Simulation summary

MnVNP in Cc, +1.6% biaxial strain in the (001) plane, other dimensions held by DFT (r2SCAN) → calculated bandgap 0.0 eV
ordered Cd₀.₅Zn₀.₅S in P3m1, #156 by DFT-PBEsol → volume 22 Å3/atom
SnSi₂C₃ in I4̄m2, #119 by DFT-PBE → hole conductivity effective mass (directional harmonic mean) 0.432 m_e
AlBNP in P3m1, #156, -3% (0001) biaxial strain by DFT (r2SCAN) → hole conductivity effective mass (directional harmonic mean) 0.372 m_e, E_strain 32.16 meV per atom, average of the two in-plane principal stresses (tension taken as positive) -15.69 GPa
ordered CoGe₀.₄Si₀.₆ in P4/mmm, #123 by SevenNet-l3i5 (machine-learned potential) → heat of formation -0.3 eV per atom
Cd₅ZnS₅Se in P2, #3, [001] axis strained uniaxially by +1.5% by DFT (r2SCAN) → longest Zn–X distance (X = first-shell neighbor) 2.361 Å, mean strain normal to the load axis -0.586 %
cubic strontium fluoride in Fm3̄m, #225, external pressure of 8 GPa by hybrid DFT (HSE06) → calculated bandgap 9.4 eV
CuAlNI in R3m by DFT-PBEsol → theoretical density 5.328 g/cm^3, average distance from each atom to its closest neighbor 2.107 Å, a-axis lattice constant 3.568 Å, c 19.63 Å, average nearest-neighbor distance at the 3-coordinate I site 2.776 Å
CuPt-ordered InGaAs2 in R3m, +2% biaxial strain in the (0001) plane by PBE+D3(BJ) → volume 26 Å3/atom
InNbS2Se2 in Pm by rev-vdW-DF2 → calculated bandgap 0.0 eV
Ge₂BiIn₃Se₈ in C222, #21 by LAK → DOS within ~0.4 eV of EF 0.168 states/eV per atom
antifluorite rubidium sulfide by AM05 → calculated bandgap 2.1 eV